formula  space group  system  functional  remark  result
amorphous InGaZnO4 with a low mass density of 5.53 g cm⁻³  -  O atom (bonded to 2 Ga and 1 Zn; 2.94 Å from the defect) at an O vacancy holding one H (charge +1; as H on metal; the missing O was bonded to 1 In and 2 Ga; nearest metals Ga at 1.8 Å, Ga at 1.8 Å, In at 2.2 Å, Zn at 3.4 Å and In at 3.4 Å)  HSE06 on r2SCAN geometries  such values missed their lab check; a learned potential made the glass  electric quadrupole coupling constant C_Q of the O-17 nucleus 5.62 MHz
reaction Ru(cymene)(chd)* → Ru(cyclo[C(CH(CH3)2)CHCHC(CH2)CHCH])(chd)* + H* on Ru(0001) precovered with 5.7 NH per nm²  -  1.59 nm² cell, chd: 1,3-cyclohexadiene, cymene: p-cymene  RPBE//rev-vdW-DF2  the reactant is unbound in this method, so this means little  transition-state energy relative to the adsorbed reactant 1.90 eV
2×1-reconstructed Si(001) with all other surface sites terminated by Cl  -  reaction Al(CH3)3(g) → Al(CH3)2* + CH3* (dissociative adsorption) at the two atoms of one dimer (bare Si and bare Si), cell area 2.36 nm²  rev-vdW-DF2//r2SCAN+rVV10  not checked against measurements  reaction energy ΔE (separated reactants → product) -2.75 eV
gas-phase dissociation ZrCl2(NEt2)⁺ (rearranged) → ZrCl2 + NEt2⁺ (rearranged)  -  -  ωB97M-V//ωB97X-D3(BJ)  not checked against measurements  dissociation energy at 0 K 2.68 eV
4H-SiC  P63mc  Fe migration by the interstitial mechanism, path: the lowest for long-range travel within one plane, charge 0  DFT (r2SCAN)  a rival form or path lies close; the supercell may bias an open shell's anisotropy; a doubtful electronic state; not checked against measurements  energy barrier to migration with the cell volume changed hydrostatically by -1.5% 2.226 eV; energy barrier to migration with the cell volume changed hydrostatically by +1.5% 2.002 eV; E_m at +2% biaxial (001) in-plane strain 1.875 eV; migration energy at -1% strain under uniaxial stress along [100], most favorable orientation 2.085 eV; migration energy at +1% strain under uniaxial stress along [100], most favorable orientation 2.001 eV
gas-phase dissociative ionization e⁻ + Si(SiMe3)Cl2 → Si(SiMe3)Cl + Cl⁺ + 2 e⁻  -  -  PBE0-D3(BJ)//ωB97X-D3(BJ)  not checked against measurements  E_th (thermochemical, 0 K) 16.89 eV
O at the S site of a free-standing 2H-phase Janus MoSSe monolayer  -  -  hybrid DFT (HSE06)  depends on the cell's size; such values missed their lab check  donor level (0/1+) above E_v -0.24 eV; donor level (0/1+) below E_c 2.35 eV; ε(+1/0) vs. vacuum -6.31 eV
gas-phase dissociative electron attachment e⁻ + Sn(tBu)(NMe2) → Sn(tBu) + NMe2⁻  -  -  ωB97M-V//ωB97X-D3(BJ)  not checked against measurements  E_th (thermochemical, 0 K) 2.16 eV
wurtzite AlN with Y on 16.7% of the cation sites  -  (0001) film at +2% biaxial strain, one quasi-random Al40Y8N48 cell, single domain  DFT (r2SCAN)  the same calculation in r2SCAN+rVV10 missed its lab check  substrate-clamped piezoelectric constant d33,f in the out-of-plane direction 8.13 pm/V
Re at an Ta site in a-TaN  -  avg. over sites  RPBE on r2SCAN geometries  not checked against measurements; a learned potential made the glass; some hops differ from the host atom's; sites were chosen for an easy hop of the host's atom  vacancy binding energy, E_b, with a neighbouring Ta vacancy (positive if attractive) -0.20 eV
amorphous SiO2 with 4.1 Si-CH3 per nm²  -  C atom (in C2H5; bonded to 3 H and C) of reacted AlEt3 (split into C4H10Al (on O) and C2H5 (on Si)), coverage 0.69 per nm²  r2SCAN ΔSCF on r2SCAN+rVV10 geometries  its lab check passed, but had no case like this; one small patch, and a learned potential made the glass; other products may be lower  C 1s core-electron binding energy (CEBE) from the adsorbate-free substrate's vacuum level on a scale anchored to one measured line 290.03 eV
a bilayer of MoSSe (Se-Mo-S from the bottom) on WSe2 midway between AbA BaB and AbA CbC stacking  -  sites lettered from the bottom, anions in capitals, strained to a common lattice  DFT (LDA)  not checked against measurements  total energy relative to the AbA BaB configuration 33.88 meV per unit cell; interlayer distance between facing atomic planes 3.270 Å; electrostatic potential step Δφ across the slab (vacuum above minus below) -742.5 mV